Calculated properties

WC gives the (0 0 1) surface plane of VLuO3 perovskite (10.3 Å thick layer) (remark: doubtful: it includes the strain energy of another functional's geometry) a surface energy σ of 1.65 J m-2.
HSE06 gives the (1 0 0) surface plane of monoclinic GaInAg2Se2Te2 (C2, no. 5) (9.3 Å thick layer) (remark: doubtful: the cells may differ in a second way, such as a distortion that only some of them made, so their differences needn't come from the stated change) a surface energy σ of 0.39 J m-2.